DFT results

| Compound | Symmetry | Case | Functional | Result |
|---|---|---|---|---|
| hexagonal LaMg₄Cu intermetallic | P6̄2m, #189 | (101̄0) facet, top layer Mg, then Mg and Mg | DFT-r2SCAN | workfunction 3.4 eV |
| Ag2CuFeF7 | C2/c | (20-1) surface, ending in half a plane of F over F and F, from the bulk band edges | DFT-HSE06 | electron affinity (EA) 4.4 eV |
| wurtzite AlN | P63mc | Ga on Al's site | DFT-HSE06 | net spin moment at charge 0 0 μ_B |
| SiSe2 | P21/c | P on Si's site, site 4e at 0.34 0.15 0.72 | r2SCAN+rVV10 with HSE06 band edges | no. of unpaired e⁻ (charge +1) 0.00; no. of unpaired e⁻ (charge 0) 1; no. of unpaired e⁻ (charge -1) 0.00 |
| monoclinic CdPb₂O₂BrCl | Cm, #8 | - | DFT-HSE06 | computed monolayer bandgap E_g 4.04 eV |
| tetragonal lanthanum yttrium manganese germanide LaYMn₄Ge₄(0 0 1) surface | P4/mmm, #123 | top layer a half-occupied layer of La, then Ge | DFT-r2SCAN | isotropic surface stress f (tensile positive) 0.9 N/m |
| triclinic indium selenide InSe₃ | P1, #1 | small hole polaron | r2SCAN+rVV10 | E_ST 0.04 eV; energy level above the valence band maximum 0.22 eV; energy cost of the lattice distortion 0.18 eV |
| CsCl-type ZnYb(1 1 0) surface | - | top layer ZnYb, then ZnYb | DFT-r2SCAN | change in distance of the outermost Zn atoms from the slab midplane on relaxation -0.15 angstrom; change in distance of the outermost Yb atoms from the slab midplane on relaxation 0.03 angstrom |